Simulation summary

r2SCAN with semicore states run on am-InGaZnO4, O atom (bonded to 2 In and 1 Ga at 1.87 to 2.14 Å), defect-free, melt-quenched sample 1 (remark: such values missed their lab check; a learned potential made the glass) finished: nuclear quadrupole coupling constant C_Q of ¹⁷O = 5.91 MHz
LAK on r2SCAN geometries run on amorphous multicomponent oxide with In, Ga and Zn cations in a mole ratio of 1:2:1, O atom (bonded to 1 In and 2 Ga; 2.74 Å from the defect) at an O vacancy (charge +2; the missing O was bonded to 2 Ga and 1 Zn; nearest metals Zn at 2.1 Å, Ga at 2.7 Å, Ga at 2.9 Å, Ga at 3.3 Å and Ga at 3.3 Å) (remark: such values missed their lab check; a learned potential made the glass; includes a lasting rearrangement of the glass) finished: nuclear quadrupole coupling constant C_Q of ¹⁷O = 4.55 MHz